r2SCAN meta-GGA gives trigonal In<sub>2</sub>Ga<sub>2</sub>NAs<sub>3</sub> [P3m1, no. 156] a DOS within ~0.2 eV of E<sub>F</sub> of 0.123 states/eV per atom.
DFT (PBEsol) gives GaAl2PSb2 [Imm2] a minimum optical phonon frequency ω<sub>min</sub> at the Γ point (imaginary modes negative) of 60.76 cm^-1.
HSE06+D3 gives rhombohedral CaMgBiCl (calcium magnesium bismuth chloride) [R-3m, no. 166] an atomic volume of 27.8 Å3/atom.
r2SCAN meta-GGA gives monoclinic GeSnS<sub>2</sub> [C2/m, no. 12] a density of 4.715 g cm⁻³, an average nearest-neighbor distance ⟨d<sub>NN</sub>⟩ of 2.630 Å, an a-axis lattice constant of 13.06 Å, a cell length b of 3.958 Å, a c-axis lattice parameter of 7.086 Å and a β (conventional cell) of 100.8 degrees.
optB86b-vdW gives tetragonal Nb-Pd compound Nb<sub>2</sub>Pd [I4/mcm, no. 140] (-0.8% (001) biaxial strain) an atomic volume of 17.1 Å3/atom.
r2SCAN meta-GGA gives orthorhombic In<sub>3</sub>GaAl<sub>2</sub>Sb<sub>6</sub> (indium gallium aluminum antimonide) [Pmm2, no. 25] an E<sub>form</sub> of -0.23 eV per atom.
N12-SX predicts that tetragonal BeHg<sub>2</sub>Zn<sub>2</sub>Se<sub>5</sub> (beryllium mercury zinc selenide) [I-4m2, no. 119] (+1.2% [100] uniaxial strain) has a calculated min. direct gap of 1.349 eV.
DFT (PBEsol) predicts that cubic La-Pt-Cu compound LaPtCu<sub>4</sub> [F-43m, no. 216] has a bulk modulus of 135 GPa.
r2SCAN meta-GGA predicts that WTa2S5Te [Cm] has a DOS within ~0.2 eV of E<sub>F</sub> of 0.293 states/eV per atom.
DFT-LDA predicts that cubic BaSrNb<sub>2</sub>O<sub>6</sub> (barium strontium niobium oxide) [Fm-3m, no. 225] has a bulk modulus of 201 GPa.
PET-OMat-S (machine-learned potential) predicts that NiCuIn4 [P4/mmm] has a bulk modulus of 61 GPa.
r2SCAN meta-GGA gives V2Fe [Fddd] a bulk modulus of 226 GPa.